Simulation summary

Crystal & Case & Method & Remark & Result \\
\hline
O₂Ge-back-bonded Ge dangling bond near the GeO$_2$/Ge(001) interface of model 2 & 1.1 Å into the amorphous GeO2 from interface 1, total charge 0, reaction: Ge• + HF → Ge-F + H & HISS & one path at one site in one model; a route with other bond changes is lower; an end point may not be fully relaxed; more than one step, with one saddle converged; not checked against measurements & reverse barrier 0.95 eV \\
AlN(0001) with 3 NH$_2$ + 1 NH$_3$ per four top-layer Al atoms, one on each & etch step *Al + *NH2 + HF(g) + HF(g) → *Al-F + HF(g) + NH3(g) (HF turning NH2 into NH3, with a second HF as the proton's relay), A$_{cell}$ = 1.00 nm² & HSE06-D3(BJ)//r2SCAN+rVV10 & not checked against measurements; a higher saddle may lie on the way; the polar slab has an unscreened field; the saddle covers only a later part of the step; the saddle covers only part of the step & reverse barrier (from the adsorbed products) 0.60 eV \\
Ge(111)-F surface & reaction H2(g) + F* → H* + HF(g) (exchange with a surface group; the two bonds swap partners) at a surface Ge atom, in-plane supercell area 1.25 nm² & HSE06-D3(BJ)//r2SCAN+rVV10 with a CCSD(T) cluster correction & not checked against measurements; a state may be no true minimum & reverse barrier (from the adsorbed products) 2.08 eV \\
aminated monoclinic HfO$_2$(001), with 3.8 bridging NH$_2$ and 3.8 bridging OH per nm² & etch step *Hf + *OH + HF(g) + H2O(g) → *Hf-F + H2O(g) + H2O(g) (HF turning OH into H2O, with H2O as the proton's relay), 1.06 nm² slab cell & HSE06-D3(BJ)//r2SCAN+rVV10 & not checked against measurements; a barrierless path may exist; other bonds change too; the surface is metastable, as it has a lower form & reverse barrier (from the adsorbed products) 0.90 eV; overall barrier (largest rise from any state to a later one, desorption included) 1.55 eV \\
C₃≡Si• centre near the nitrided SiO$_2$/4H-SiC interfaces on the polar faces & 0.7 Å into the 4H-SiC from interface 1, the Si face, (0001), of 4H-SiC against nitrided SiO2, total charge 0, reaction: Si• + HF → Si-F + H & r2SCAN meta-GGA & one path at one site in one model; the products have a lower arrangement; not checked against measurements & reverse barrier 1.05 eV \\
a regular O atom near the interface of amorphous Al2O3 on amorphous In3GaZn2O8 & 2.3 Å into the amorphous In3GaZn2O8 from interface 1, total charge +1, reaction: O-H → H on another O, sought towards the channel's middle & HSE06 hybrid DFT & one path at one site in one model; an end point may not be fully relaxed; not checked against measurements & reverse barrier 0.93 eV \\
•Si≡O3 defect near the SiO$_2$/Si(110) interface & 4.3 Å into the amorphous SiO2 from interface 2, total charge 0, reaction: Si• + H2 → Si-H + H & LC-ωPBE & one path at one site in one model; the products have a lower arrangement; the same calculation in HSE06 missed its lab check & reverse barrier 0.17 eV \\
β-Si3N4(0001) with 6.0 NH2 and 6.0 NH per nm² & reaction N-H* + MoF6 → N-MoF5* + HF (first ligand exchange), 1.50 nm² cell & RPBE//r2SCAN+rVV10 & r2SCAN+rVV10 missed its lab check on barriers; a lower path may exist; other bonds change too & reverse barrier (from the adsorbed products) 1.02 eV \\
otherwise hydrogen-terminated Si(001) 2x1 surface & reaction SiH2CH3* + H* → SiH2* + CH4(g) (elimination from an adsorbed fragment; the group's CH3 leaves with the other site's H) at the two atoms of one dimer (Si-SiH2CH3 and Si-H), in-plane supercell area 2.36 nm² & ωB97M-V//r2SCAN+rVV10 & not checked against measurements; may be too high, as the path was followed without spin; the path's product lies well above the lowest & reverse barrier (from the adsorbed products) 0.71 eV \\
bare (100) surface of MgO & etch step *OH + *OH → *O + H2O(g) (H2O forming from OH and a neighbouring OH; once the site has reacted with 2 HBr), A$_{cell}$ = 1.41 nm² & RPBE//r2SCAN+rVV10 & not checked against measurements; a higher saddle may lie on the way; the initial surface may have a lower form; the saddle covers only a later part of the step; the saddle covers only part of the step & reverse barrier (from the adsorbed products) 0.87 eV \\
As dangling bond (backed by two Ga and one As) near the interface of Al2O3 on As-terminated GaAs(001) & 1.6 Å into the GaAs from interface 2, the lower As-terminated (001) face of GaAs against Al2O3, total charge 0, reaction: As• + H2 → As-H + H & LC-ωPBE & one path at one site in one model; the bonds that change differ from those named; the released atom ends up bonded, not free; not checked against measurements & reverse barrier 0.80 eV \\
N(Si)2 dangling-bond defect near the Si(001)/Si$_3$N$_4$ interface & 4.1 Å into the amorphous Si3N4 from interface 2, total charge 0, reaction: N• + H2 → N-H + H & HSE06 hybrid DFT & one path at one site in one model; the H2 is bound to the site; the released atom ends up bonded, not free; a doubtful saddle; no saddle lies above both ends; a carrier stays in the bands, so the reacting atoms have another charge; not checked against measurements & reverse barrier 0.89 eV \\
α-cristobalite SiO$_2$(101) surface with 4.9 single silanols/nm² & etch step (*O)3Si(NH2) + HCl(g) → (*O)3SiCl + NH3(g) (HCl replacing NH2), A$_{cell}$ = 1.63 nm² & HSE06-D3(BJ)//r2SCAN+rVV10 with a ωB97M-V cluster correction & r2SCAN+rVV10 missed its lab check on barriers; a higher saddle may lie on the way; the saddle covers only a later part of the step; the saddle covers only part of the step & reverse barrier (from the adsorbed products) 0.32 eV \\
O vacancy near the interface of the (001) face of monoclinic HfO$_2$ on amorphous SiO$_2$ & 6.0 Å into the amorphous SiO2 from interface 1, total charge 0, reaction: Si-Si + H2 → Si-H + H-Si & HISS & one path at one site in one model; an end point may not be fully relaxed; not checked against measurements & reverse barrier 2.73 eV \\
N3≡Ga• dangling bond near the Al$_2$O$_3$/Al$_{0.25}$Ga$_{0.75}$N(0001) interface & 0.9 Å into the Al0.25Ga0.75N from interface 1, the Ga face, (0001), of Al0.25Ga0.75N against Al2O3, total charge 0, reaction: Ga• + NH3 → Ga-NH2 + H & HISS & one path at one site in one model; the released atom ends up bonded, not free; not checked against measurements & reverse barrier 0.40 eV \\
N dangling bond (backed by two Si) near the interface of nitrided SiO2 on Si0.75Ge0.25(110) strained to Si & 0.3 Å into the amorphous SiO2 from interface 2, total charge 0, reaction: N• + H2 → N-H + H & HISS & one path at one site in one model; the released atom ends up bonded, not free; not checked against measurements & reverse barrier 1.64 eV \\